Computed values

r²SCAN+U gives Sr2Cu(PO4)2 (C2/m, monoclinic) a net moment of 0.00 μB per atom.
r2SCAN gives Sc4Rh7P6 (Im-3m) a permittivity at 633 nm (ε1) of 6.8 and a permittivity at 633 nm (ε2) of 15.
r2SCAN gives irarsite (IrAsS) (P2_13, cubic) a distance to the next valence band of 0.00 eV.
r2SCAN gives CaScGa2 (Amm2) a colour CIELAB (L*) of 76, a colour CIELAB (a*) of 1, a colour CIELAB (b*) of 6 and a colour CIELAB (C*) of 6.
r²SCAN+rVV10 predicts that Rb2Na2P2Se6 (C2/m) has a quadrupole coupling size (Na) of 0.114 MHz, a highest NQR line (Na) of 0.060 MHz, a field gradient Vzz (P) of 0.23 ×10²¹ V/m² and a field gradient's asymmetry (P) of 0.20.
r2SCAN gives TiGa2 (I4_1/amd, tetragonal) an elastic constant (C11) of 216 GPa, an elastic constant (C12) of 74.7 GPa, an elastic constant (C13) of 66.1 GPa, an elastic constant (C33) of 211 GPa, an elastic constant (C44) of 75.2 GPa and an elastic constant (C66) of 87.9 GPa.
r²SCAN+rVV10 predicts that Ba2InGa2As4 (C2/m, monoclinic) has a quadrupole coupling size (In) of 279 MHz, a highest NQR line (In) of 46.5 MHz, a field gradient Vzz (Ga) of -4.78 ×10²¹ V/m², a field gradient's asymmetry (Ga) of 0.95, a quadrupole coupling size (Ga) of 19.8 MHz and a highest NQR line (Ga) of 11.3 MHz.
r2SCAN gives Fe4Al2C (I4_1/amd, tetragonal) an interband ε2 (0.5 eV) of 56, an interband ε2 (0.75 eV) of 34, an interband ε2 (1 eV) of 31, an interband ε2 (1.25 eV) of 24, an interband ε2 (1.5 eV) of 23 and an interband ε2 (2 eV) of 18.
r²SCAN+rVV10 gives CsTlThTe3 (P2_1/m, monoclinic) a computed least direct gap with spin-orbit coupling of 1.11 eV.
r²SCAN+U predicts that Cs3Rb3ZnCoO5 (Cm, monoclinic) has an energy above hull of 7 meV/atom and a density of 4.62 g/cm³.
r2SCAN gives LaIr3Si7 (R-3c, rhombohedral) an energy above hull of 25 meV/atom, a cohesive energy of 5.98 eV/atom, a density of 8.75 g/cm³ and a formation energy with spin-orbit coupling of -0.695 eV/atom.
r2SCAN gives Y8P4Se3 (C2/m, monoclinic) a resistivity times mean free path along worst axis of 30.7 ×10⁻¹⁶ Ω m².
r2SCAN predicts that Y2Cu3Zn5 (P-4m2) has an absorption of a small sphere in water (400 to 700 nm) of 29 μm²/μm³ and an absorption of a small sphere in water (700 to 1350 nm) of 2.5 μm²/μm³.
r2SCAN gives Sc8SiAs3Te4 (R-3m) a wavelength (dip in reflectance) of 480 nm and a reflectance (dip in reflectance) of 34 %.
r2SCAN predicts that Na6Cl5F (C2/m, monoclinic) has a mean Bader charge (Na) of 0.88 e, a mean Bader charge (Cl) of -0.88 e and a mean Bader charge (F) of -0.92 e.
r2SCAN predicts that TlPd2F8 (C2/c) has a nearest neighbours (Pd–F) of 1.95 Å and a nearest neighbours (Tl–F) of 2.12 Å.
r²SCAN+rVV10 predicts that Y6BiSb3Te2 (C2/m, monoclinic) has an energy of formation of -1.45 eV per atom.
r²SCAN+U+rVV10 gives CsCaCo2Cl8 (P-1, triclinic) a quadrupole coupling size (Ca) of 0.289 MHz, a highest NQR line (Ca) of 0.060 MHz, a field gradient Vzz (Co) of -6.66 ×10²¹ V/m², a field gradient's asymmetry (Co) of 0.21, a quadrupole coupling size (Co) of 67.6 MHz and a highest NQR line (Co) of 14.4 MHz.
r²SCAN+rVV10 gives Li2BaThBr8 (P2/m, monoclinic) a hole mass (at 8° from [10−1]) of 1.3 m_e, a hole mass (at 8° from [101]) of 14 m_e and a hole mass (along b) of 34 m_e.
HSE06 predicts that Rb2CoPt2Se4 (C2/m) has a computed band gap of 1.57 eV.
r2SCAN predicts that Mn2Au8In (C2/m) has a largest spin moment within a sphere of 4.27 μB.
r²SCAN+rVV10 gives C14H26CdN2O12 (P-1, triclinic) a mean Bader charge (N) of -1.33 e, a mean Bader charge (H) of 0.42 e, a mean Bader charge (Cd) of 1.36 e, a mean Bader charge (C) of 0.39 e and a mean Bader charge (O) of -1.27 e.
r²SCAN+U shifted to the HSE06 gap gives K2Mn3O7 (P-1, triclinic) an onset of direct absorption at 1 per μm of 3.46 eV, a computed onset above band gap of 0.06 eV, an onset of direct absorption at 10 per μm of 3.98 eV, a direct absorption at 589 nm of 0.00 per μm and an efficiency of an ideal solar cell 0.5 μm thick by direct absorption of 1.4 %.
r2SCAN gives Sc6Cu5Ga (Cmmm) a states at the Fermi level per eV per atom of its element (Sc 3d) of 0.76, a states at the Fermi level per eV per atom of its element (Cu 3d) of 0.11, a states at the Fermi level per eV per atom of its element (Ga 4s) of 0.020 and a states at the Fermi level per eV per atom of its element (Ga 4p) of 0.44.
r2SCAN gives YCo2Ga (R-3m, rhombohedral) a reflectance (450 nm) of 48 %, a reflectance (550 nm) of 55 %, a reflectance (633 nm) of 58 % and a reflectance (650 nm) of 57 %.
r2SCAN predicts that Co2NiPt6 (Fmmm, orthorhombic) has a bulk modulus of 241 GPa.
r2SCAN predicts that PdPt6Sn (P4/mmm, tetragonal) has an electrons per atom (filled shells, Pd 4d) of 9.2, a band centre from the Fermi level (filled shells, Pd 4d) of -2.67 eV, an electrons per atom (filled shells, Pt 5d) of 9.0, a band centre from the Fermi level (filled shells, Pt 5d) of -3.31 eV, an electrons per atom (filled shells, Sn 5s) of 1.3 and a band centre from the Fermi level (filled shells, Sn 5s) of -8.90 eV.
r2SCAN predicts that YZr2Sn (Cmcm, orthorhombic) has an energy of formation of -0.54 eV per atom.
r2SCAN gives Ga8Al3 (C2/m, monoclinic) a mean Bader charge (Ga) of -0.23 e and a mean Bader charge (Al) of 0.62 e.
r2SCAN predicts that FeB (I4_1/amd, tetragonal) has a permittivity at 633 nm (ε1) of 1.9 and a permittivity at 633 nm (ε2) of 16.
r²SCAN shifted to the HSE06 gap gives elpasolite K2NaLuF6 an onset of direct absorption at 10 per μm of 10.76 eV, a direct absorption at 589 nm of 0.00 per μm and an efficiency of an ideal solar cell 0.5 μm thick by direct absorption of 0.0 %.
r²SCAN+rVV10 shifted to the HSE06 gap predicts that C12H9Cl2N5OZn2 (C2/c, monoclinic) has a refractive index at 589 nm (at 29° from a) of 1.72, a refractive index at 589 nm (along b) of 1.80 and a refractive index at 589 nm (at 15° from c) of 2.00.